Calculated properties

At the LAK on r2SCAN geometries level, an O atom (bonded to 3 In at 2.03 to 2.07 Å) in amorphous In-Ga mixed oxide with a molar In-to-Ga ratio of 3:1 (defect-free, melt-quenched sample 3) (remark: such values missed their lab check; a learned potential made the glass) shows a quadrupole coupling C_Q of ¹⁷O of 5.14 MHz.
At the rev-vdW-DF2 level, MoH2Cp adsorbed on Si-terminated Mo5Si3(110) shows a net Bader charge on the adsorbate of -0.06 e, a work function change on adsorption (one adsorbate per 1.01 nm²) of -0.89 eV and a highest harmonic wavenumber of the adsorbate of 3159 cm-1.
At the rev-vdW-DF2 level, the CH3C(O)CHCHCHC adsorbate on Ru(0001) (remark: this method missed its lab check) shows a formation energy (against CH4(g), H2O(g) and H2(g)) of 4.53 eV.
According to DFT-r2SCAN, GaN [P63mc] (wurtzite, uniaxial tension along [10-11], all other stress components relaxed) has a distance between the Ga-N neighbours that the load stretches most (at 12.5% tensile strain) of 2.095 Å, a distance between the Ga-N neighbours that the load stretches most (at 15% tensile strain) of 2.145 Å, a distance between the Ga-N neighbours that the load stretches most (at 17.5% tensile strain) of 2.234 Å and a distance between the Ga-N neighbours that the load stretches most (at 18.8% tensile strain) of 2.308 Å.
At the optB88-vdW//rev-vdW-DF2 level, C2H4 adsorbed on the Si-terminated Mo3Si(110) surface (remark: the same calculation in rev-vdW-DF2 missed its lab check on binding energies) shows a harmonic free energy of adsorption at 10 Pa (200 °C) of 0.46 eV, a harmonic free energy of adsorption at 10 Pa (300 °C) of 0.71 eV and a harmonic free energy of adsorption at 10 Pa (400 °C) of 0.95 eV.
At the DFT-r2SCAN level, H_i diffusion in TaB2 [P6/mmm] (H in 2-fold B coordination at the rate-determining saddle point for three-dimensional diffusion) (remark: the real crystal is probably full of vacancies, unlike this ideal one) shows a Bader charge of H of -0.80 e and a Bader volume of H of 3.5 Å³.
At the transition-state theory on rev-vdW-DF2//r2SCAN+rVV10 level, the reaction O-H* + GaCl3 → O-GaCl2* + HCl (first ligand exchange) on hydroxylated wurtzite ZnO(0001), OH_br density = 5.6 nm⁻² (br = bridging) (1.08 nm² surface cell) (remark: r2SCAN+rVV10 missed its lab check on barriers; the polar slab has an unscreened field; the products lie above the transition state; the saddle may be that of another motion) shows a log10 of the rate constant of crossing the barrier in s⁻¹ (from an intermediate, 100 °C) of -9.4, a log10 of the rate constant of crossing the barrier in s⁻¹ (from an intermediate, 200 °C) of -4.4, a log10 of the rate constant of crossing the barrier in s⁻¹ (from an intermediate, 300 °C) of -1.1 and a log10 of the rate constant of crossing the barrier in s⁻¹ (from an intermediate, 400 °C) of 1.2.
According to rev-vdW-DF2, Sb in place of one Al atom in the top plane of the Al-terminated Al3Ti(110) surface has a height of Sb above the clean surface's top atoms of 0.26 Å, a displacement of Sb from the lattice site of 0.26 Å, a distance from Sb to the nearest Al of 2.83 Å, a distance from Sb to the nearest Ti of 2.95 Å, a Bader charge of Sb of -1.16 e and a largest displacement of a host atom of 0.13 Å.
At the ωB97M-V//ωB97X-D3(BJ) level, gaseous RuCl3(OH)⁺ (cation of: trichloro(hydroxo)ruthenium) shows a ground-state spin multiplicity of 2.
At the rev-vdW-DF2//r2SCAN+rVV10 level, the reaction O-H* + Ru(acac)3 → O-Ru(acac)2* + Hacac (Ru(acac)3 = tris(acetylacetonato)ruthenium) at a full inhibitor layer of acetic acid (bound by AcOH + OH* → C2H3O2* + H2O; 3.4 per nm²) on amorphous SiO2 with 4.1 OH/nm² (1.45 nm² supercell) (remark: not checked against measurements; an unconfirmed saddle; crowded by its periodic images; one patch of a glass that a learned potential made; the slab has a lower form) shows an activation barrier (from the adsorbed state) of 2.46 eV.
At the r2SCAN+rVV10 level, a free-standing Hf0.5Zr0.5O2 slab (parent phase: polar orthorhombic Pca21, orientation: (011), cation layers: 8) (c as the polar axis, Hf layers alternating with Zr layers, 37 Å² surface cell with 2 H⁺ bound to the negative side and 2 OH⁻ to the positive side) (remark: the same calculation in HSE06 missed its lab check; sensitive to the arrangement of H; the k-mesh can miss a band edge) shows an ionisation energy (from the bulk band edge, polarization's positive face) of 6.11 eV and an ionisation energy (from the bulk band edge, polarization's negative face) of 5.26 eV.
At the DFT-r2SCAN level, a Ga atom (bonded to 5 O; to 4 O without the defect; 3.80 Å from the defect) at an O vacancy holding one H (charge +1; as H on metal; the missing O was bonded to 2 In and 1 Ga; nearest metals In at 1.8 Å, In at 2.0 Å, Ga at 2.8 Å, In at 3.6 Å and Ga at 3.7 Å) in amorphous In-Ga mixed oxide with a molar In-to-Ga ratio of 1:1 (remark: not checked against measurements; a learned potential made the glass; includes a lasting rearrangement of the glass; without the cell's charged background, about 0.2 eV higher per unit of positive charge; with the core hole its sign may differ) shows an initial-state Ga 1s binding-energy shift (relative to its element's mean in the defect-free film) of -0.06 eV and an initial-state Ga 1s binding-energy shift (relative to the same atom without the defect) of -0.12 eV.